Simulation summary

We ran r2SCAN meta-GGA on NiAu2In (space group I4/mmm) and found that its mean atomic volume is 16.4 Å³ per atom.